DFT results

When the F_C–Fᵢ complex in 4H-silicon carbide (space group P6₃mc, #186) (4H polytype, charge +1, spin 1/2, on the quasi-cubic site of C, about C1 symmetry, nucleus: Si with 1 F at 1.80 Å and 3 C at 1.83 to 1.85 Å, 3.63 Å from the atom with the most spin) is calculated with r²SCAN on HSE06 geometries (remark: probably depends on the cell's size), the spin density integrated over the atom's Voronoi cell is 0.130 electrons.

When the F_O–Hᵢ complex in monoclinic hafnium oxide (space group P2₁/c, #14) (charge -1, spin 1/2, on the O site with 3 Hf at a mean 2.08 Å, about C1 symmetry, nucleus: Hf with 7 O at 2.07 to 2.30 Å, 3.25 Å from the atom with the most spin) is calculated with HSE (remark: this charge is never the stable one), the spin density integrated over the atom's Voronoi cell is 0.205 electrons, the spin-up minus spin-down s occupation in the atom's PAW sphere is 0.001 electrons, the spin-up minus spin-down p occupation in the atom's PAW sphere is 0.003 electrons and the atomic d spin population ρ_d (PAW sphere) is 0.174 electrons.